Q: What does r2SCAN+rVV10//rev-vdW-DF2 give for SiH$_3$ on O/Ru(10-15) at an O precoverage of 8.9 atoms/nm² (in-plane cell area 1.35 nm²) (remark: the same calculation in rev-vdW-DF2 missed its lab check on clean surfaces; the layer rearranges into a higher form than its reference, and a lower one may exist; an adsorbed state may be short-lived; the search may have missed a lower arrangement of the layer)?
A: The change in adsorption energy from the clean surface (positive if weaker) is 0.55 eV.